Calculated properties

Task: estimate the SevenNet-l3i5 (machine-learned potential) result for PtCoGeSi (space group #6).
Answer: bulk elastic modulus 155 GPa